{"formula": "free-standing monolayer 1H-MoS2 with one Nb_Mo substitutional defect and one adsorbed Li atom", "case": "at the saddle point for penetration through the sheet", "xc": "r²SCAN+rVV10", "shortest Li-S distance [Å]": 2.33, "deformation energy of the sheet [eV]": 1.95}